According to DFT-r2SCAN, MoNi3P2 (Pmc2_1) has a ρλ figure of merit along the worst transport axis of 64.6 ×10⁻¹⁶ Ω m².